Computed values

Task: estimate the r2SCAN+rVV10 result for trigonal ordered AlSe0.5S0.5 [P3m1] (at 4.5 GPa).
Answer: mean electron effective mass 0.77 m_e

Q: What does PBEsol give for rhombohedral SnCd2Pb2S5 [R3m] (remark: doubtful)?
A: The mean electron effective mass is 0.21 m_e.

Task: estimate the r2SCAN+D3(BJ) result for trigonal ordered In0.75Ga0.25Te0.5Se0.5 [P3m1].
Answer: mean electron effective mass 0.08 m_e

Task: estimate the PBE result for rhombohedral Al3ScO6 [R3].
Answer: mean electron effective mass 2.66 m_e

Q: What does PBEsol give for La2Sc2InGa2N7 [Imm2] (on the lattice of Y2Sc2InGa2N7) (remark: doubtful: the gap is so narrow that the bands may be inverted)?
A: The mean electron effective mass is 1.14 m_e.

Task: estimate the r2SCAN result for rhombohedral Ag7LiO4 [R-3m].
Answer: mean electron effective mass 1.08 m_e

Task: estimate the r2SCAN+D3(BJ)-ATM result for LaBiAl2O6 [R32].
Answer: mean electron effective mass 0.33 m_e

Task: estimate the PBEsol result for trigonal Zn6S5Se [P3m1] (-3% biaxial strain in the (0001) plane).
Answer: mean electron effective mass 0.16 m_e

Q: What does PBEsol give for monoclinic AgRb2PO4 [P2_1/m]?
A: The mean electron effective mass is 0.46 m_e.

Q: What does PBEsol give for rhombohedral GaTlY2O6 [R3]?
A: The mean electron effective mass is 0.34 m_e.

Task: estimate the LDA result for LiNbO3 [C2/m] (+0.8% uniaxial strain along [010]).
Answer: mean electron effective mass 1.24 m_e

Q: What does AM05 give for cubic AlNaCs2F6 [Fm-3m] (on the lattice of Cs2NaFeF6)?
A: The mean electron effective mass is 0.45 m_e.

Task: estimate the optB88-vdW result for Y2GeSnO7 [Cm] (-1.5% biaxial strain in the (010) plane).
Answer: mean electron effective mass 0.45 m_e

Task: estimate the PBE+U result for gamma-copper(I) bromide.
Answer: mean electron effective mass 0.21 m_e
When it is measured, the electron mass is 0.25 m_e (cubic (Td), single crystal).

Q: What does GLLB-SC give for hexagonal WSeTe [P-6m2] (+2% biaxial strain in the (0001) plane)?
A: The mean electron effective mass is 0.43 m_e.

Task: estimate the PBE result for magnesium metagermanate ilmenite.
Answer: mean electron effective mass 0.30 m_e

Task: estimate the PBE result for Mg3ZnO4 [Cmmm] (-1.6% uniaxial strain along [010]).
Answer: mean electron effective mass 0.30 m_e

Task: estimate the PBEsol result for tetragonal ordered Hf0.5Zr0.5O2 [P-4m2] (+1% uniaxial strain along [110]).
Answer: mean electron effective mass 0.84 m_e

Task: estimate the r2SCAN result for rhombohedral AgLi4F5 [R-3m].
Answer: mean electron effective mass 1.71 m_e

Task: estimate the rev-vdW-DF2 result for SnPbSSe [Pm].
Answer: mean electron effective mass 0.20 m_e

Q: What does r2SCAN give for tetragonal ordered Cd0.8Zn0.2Se [I-4m2] (-0.8% uniaxial strain along [001])?
A: The mean electron effective mass is 0.10 m_e.

Q: What does r2SCAN+D3(BJ) give for monoclinic Lu2Si2O7 (lutetium pyrosilicate) [P2_1/m]?
A: The mean electron effective mass is 0.45 m_e.

Task: estimate the PBEsol result for MgCdZn2O4 [P3m1] (+1.5% biaxial strain in the (0001) plane, other dimensions held).
Answer: mean electron effective mass 0.14 m_e

Task: estimate the PBEsol result for orthorhombic Sc2Ga3Sb5 [Imm2].
Answer: mean electron effective mass 0.48 m_e